In experiments on HgS (F-43m), the formation enthalpy is -54 kJ/mol (black, cubic, 298 K).
Task: estimate the B3LYP result for β-HgS.
Answer: formation enthalpy -0.11 eV/atom